DFT results

formula & functional & interlayer distance at the interface [Å] \\
\hline
Ag(111) on Y2SiO5(001) (X2 oxyorthosilicate structure) & r2SCAN+rVV10 & 2.39 \\
Ca-terminated CaSnO$_3$(010) (orthorhombic perovskite structure)–Ni(001) interface & r2SCAN+rVV10 & 2.02 \\
LaScO$_3$(001) (orthorhombic perovskite structure)–NiAl(110) interface & r2SCAN+rVV10 & 1.98 \\
HfO$_2$(111) (baddeleyite structure)–V(110) interface & r2SCAN+rVV10 & 1.36 \\
Y$_2$O$_3$(110) (bixbyite structure)–Ta(110) interface & r2SCAN+rVV10 & 2.26 \\
Cu(001) on CdF2(111) (fluorite structure) & r2SCAN+rVV10 & 1.98 \\
Au(111) on GeO2(0001) (quartz structure) & r2SCAN+rVV10 & 2.98 \\
Al$_2$O$_3$(01−12) (corundum structure)–Rh(111) interface & r2SCAN+rVV10 & 2.06 \\
BeO(10−10) (wurtzite structure)–Au(111) interface & r2SCAN+rVV10 & 2.69 \\
Cr(110) on BaF2(110) (fluorite structure) & r2SCAN+rVV10 & 2.25 \\